Calculated properties

TaMo2S3Se3 in Cm, monoclinic; rVV10; formation energy from the elements -0.83 eV/atom